{"compound": "alpha-Cu3V2O8", "space_group": "P-1", "method": "r2SCAN+U", "Λ50 (r2SCAN+U phonon BTE, 300 K) [nm]": 6.6, "relative weight of four-phonon processes in the scattering of heat-conducting phonons at 300 K (r2SCAN+U Boltzmann transport) [%]": 21.9}